First-principles data

hafnon (hafnium orthosilicate), Y_Hf center, charge 0, spin 1/2, about C1 symmetry, nucleus: Hf with 8 O at 2.04 to 2.29 Å, 2.11 Å from the atom with the most spin / PBEsol on HSE06 geometries (remark: the defect's images may have set the spin's place; the isotropic part lacks core polarization) / isotropic ¹⁷⁷Hf hyperfine coupling a -11.6 MHz / axial ¹⁷⁷Hf hyperfine coupling b (A∥ = a + 2b) -0.43 MHz
indium gallium oxide (amorphous, 1 In per 5 Ga), O atom (bonded to 1 In and 2 Ga; 3.75 Å from the defect) at an O vacancy with one H 3.0 Å away (charge -1; as H on metal; the missing O was bonded to 3 Ga; the metals nearest to the vacant site are Ga at 1.4 Å, Ga at 1.7 Å, Ga at 2.2 Å, Ga at 3.5 Å and Ga at 3.5 Å) / r²SCAN (remark: not checked against measurements; a learned potential made the glass; metals trap two of the electrons, and in HSE06 such forms are almost never as stable as charge +1; includes a lasting rearrangement of the glass; without the cell's charged background, about 0.2 eV higher per unit of positive charge; with the core hole its sign may differ) / initial-state O 1s binding-energy shift (relative to its element's mean in the defect-free film) 0.45 eV / initial-state O 1s binding-energy shift (relative to the same atom without the defect) 0.49 eV
MoS2 monolayer, one impact of a neutral 25 eV Ne atom, normally incident, aimed 1.44 Å from one top-layer S atom and 1.89 Å from another, substrate temperature 0 K, depths relative to the highest substrate atom, negative above it / r2SCAN molecular dynamics (remark: one trajectory, not a mean) / kinetic energy of the projectile (at 24.5 fs) 11.13 eV / kinetic energy of the projectile (at 31.2 fs) 8.28 eV / kinetic energy of the projectile (at 49.7 fs) 2.86 eV / kinetic energy of the projectile (at 95 fs) 0.87 eV / kinetic energy of the projectile (at 144.7 fs) 2.71 eV / kinetic energy of the projectile (at 169.7 fs) 2.88 eV
iridium (Fm-3m, #225), brittle cleavage along a (111) sheet of Be solutes occupying Ir lattice sites, 3.91 Be atoms/nm² (1 per 4 primitive surface cells), charge-neutral supercell, cleaved between atomic layers 2.22 Å apart / r2SCAN+rVV10 on r2SCAN geometries (remark: not checked against measurements) / change in the rigid work of separation per Be atom (from the pure crystal's) 0.16 eV / peak traction (in rigid separation, estimated at r2SCAN's peak opening) 44.4 GPa / relative change in the peak traction (from the pure crystal's, estimated at r2SCAN's peak opening) -1.5 %
amorphous In-Zn oxide (In:Zn = 1:1), In atom (bonded to 5 O; 3.41 Å from the defect) at an O vacancy (charge 0; the missing O was bonded to 1 In and 2 Zn; nearest metals In at 1.2 Å, Zn at 1.8 Å, Zn at 1.8 Å, In at 3.4 Å and Zn at 3.5 Å) / LAK on r2SCAN geometries (remark: such values missed their lab check, which had only other elements; a learned potential made the glass) / quadrupole coupling C_Q of ¹¹⁵In -147 MHz
gas-phase formation of BCl(CH3)2 and Al(CH3)2Cl from BCl2CH3 and Al(CH3)3 via ligand exchange / transition-state theory with Eckart tunneling on ωB97M-V//ωB97X-D3(BJ) (remark: not checked against measurements; overstated, as the saddle lies below the reactants) / log10 of the reaction probability per collision (100 °C, high-pressure limit) -5.2 / log10 of the reaction probability per collision (200 °C, high-pressure limit) -5.3 / log10 of the reaction probability per collision (300 °C, high-pressure limit) -5.3 / log10 of the reaction probability per collision (400 °C, high-pressure limit) -5.2
SnSSe (S-Sn-Se upward) on ZrS2, AbC BaC stacked heterobilayer, site order bottom to top, uppercase = anion, coherently strained layers / rev-vdW-DF2 with spin-orbit coupling (remark: not checked against measurements) / calculated band gap 0.6 eV
the reaction Mo(PhEt)2* → Mo(PhEt)* + PhEt* on Mo(110) precovered with 9.1 CO per nm², 1.75 nm² cell, PhEt: ethylbenzene / harmonic transition-state theory on RPBE//rev-vdW-DF2 (remark: includes a transfer of charge that depends on the cell, and is probably overstated; the path may rise further; only an estimate, as no saddle converged; may be too fast, as any rise to the separated fragments isn't counted) / log10 of the forward rate constant in s⁻¹ (200 °C) -28.0 / log10 of the forward rate constant in s⁻¹ (300 °C) -21.3 / log10 of the forward rate constant in s⁻¹ (400 °C) -16.5